Calculated properties

[r2SCAN+rVV10] ZrO2, polar orthorhombic Pca21 structure, O sublattice 3.12% vacant with no charge compensation, (111) film, 0% biaxial strain, Zr32O62 supercell, uniform switching with polar and spacer layers exchanging roles: volume per cation site (at the transition state) = 33.83 Å³, theoretical band gap (at the transition state) = 1.4 eV
[r2SCAN+rVV10//rev-vdW-DF2] splitting of CHCHCHCC* into C2H2* + CHCC* on the mixed hafnium/nitrogen-terminated HfN(100) surface (remark: the same calculation in rev-vdW-DF2 missed its lab check): activation barrier from the adsorbed reactant = 1.03 eV
[r2SCAN+rVV10] free-standing ZrO2 slab (parent phase: monoclinic P21/c, orientation: (001), cation layers: 6), 2x1 cell, bare film, Gd-doped at 2 Zr sites with 1 O vacancy, cell area 54 Å², dopants in the 2nd cation layer (remark: this method missed its lab check; includes a lasting rearrangement of the host; includes the doped film's leaving its phase with the dopants in the middle): segregation energy from the film's middle (negative if favorable) = -0.244 eV per Gd
[HSE06 on r2SCAN geometries] amorphous gallium zinc oxide with an atomic Ga:Zn ratio of 1:1, O atom (bonded to 1 Ga and 2 Zn at 1.83 to 1.99 Å) (the higher in coupling of 2 such), no defects, quench #7 (remark: such values missed their lab check; a learned potential made the glass): quadrupole coupling C_Q of ¹⁷O = 3.98 MHz
[rev-vdW-DF2] MoO2Cl2 on Mo(110) with 7.1 preadsorbed CO per nm², supercell area of 1.12 nm² (remark: it may split as it lands): net Bader charge on the adsorbate = -2.04 e, work function change on adsorption = -0.29 eV, highest harmonic wavenumber of the adsorbate = 529 cm-1
[binary-encounter-Bethe (BEB) theory on G0W0 levels//ωB97X-D3(BJ)] gaseous GeH2(OH)2, name: dihydroxygermane (remark: not checked against measurements): electron-impact ionization rate coefficient (Maxwellian electrons, kT = 2 eV) = 9.4e-17 m³/s, electron-impact ionization rate coefficient (Maxwellian electrons, kT = 3 eV) = 1e-15 m³/s, electron-impact ionization rate coefficient (Maxwellian electrons, kT = 5 eV) = 8.1e-15 m³/s, electron-impact ionization rate coefficient (Maxwellian electrons, kT = 10 eV) = 4.8e-14 m³/s
[optB88-vdW//rev-vdW-DF2] HCOO on Ir(111) in the presence of preadsorbed EtCp (1.2 ligands/nm²), supercell area of 1.61 nm² (remark: the same calculation in rev-vdW-DF2 missed its lab check on clean surfaces): formation energy (against H2O(g), CH4(g) and H2(g)) = 0.90 eV
[HSE] missing O atom with S added, near the boundary of amorphous HfO2 on amorphous Al2O3, 0.1 angstroms inside the Al2O3 (amorphous) from interface 1 (remark: one site in one model): net spin moment (charge state +1) = 1 μB, length of the S atom's shortest bond, to Hf (charge state +1) = 2.467 Å, intrinsic atomic orbital (IAO) charge of the S atom (charge state +1) = -0.17 e, largest Hirshfeld spin of one atom, on S (charge state +1) = 0.71 μB
[r2SCAN with a full core hole] In-Ga-Zn oxide (amorphous, 5:1:3 metal atomic ratio), O atom (neighbours Zn at 1.89 Å (which has 4 O), Zn at 2.01 Å (4 O), Zn at 2.02 Å (4 O), In at 2.31 Å (5 O); 3.3 Å from the defect) at an O vacancy (charge +2; the missing O was bonded to 2 In and 2 Zn; nearest metals In at 2.1 Å, Zn at 2.4 Å, In at 2.5 Å, Zn at 2.7 Å and Zn at 2.9 Å), broadening = 1 eV, energy calibrated to expt. ZnO peak (remark: not checked against measurements; a learned potential made the glass; includes a lasting rearrangement of the glass): peak cross-section of the O K-edge absorption (1st of 3 peaks) = 1.18 Mb, peak cross-section of the O K-edge absorption (2nd of 3 peaks) = 0.87 Mb, peak cross-section of the O K-edge absorption (3rd of 3 peaks) = 0.56 Mb
[r2SCAN+rVV10 with HSE06 band edges] α-arsenic triselenide, Sr atom occupying an As lattice site (SrAs), Wyckoff site 4e with 3 Se neighbors at an average distance of 2.42 Å, chemical potentials set to those of the pure elements (remark: not checked against measurements): formation energy with Fermi level in mid gap = -3.24 eV, most stable charge with Fermi level in mid gap = -1 e
[HISS] monoclinic zirconia, Ni atom occupying a Zr lattice site (NiZr), spin state with total moment 2 μB for defect charge -2 and 1 μB for defect charge -3 (remark: one vibration describes it poorly; from an extrapolated curve; such values missed their lab check): Huang Rhys factor (charge -3, from the geometry of charge -2) = 68
[TASK] Ge on Si's site near the interface of pseudomorphic Si0.5Ge0.5 on Si(001), 7.5 Å into the Si from interface 1, at a site bonded to 4 Si (remark: one site in one model; shallow levels aren't counted): stable charge across the gap of Si0.5Ge0.5 = 0.00 e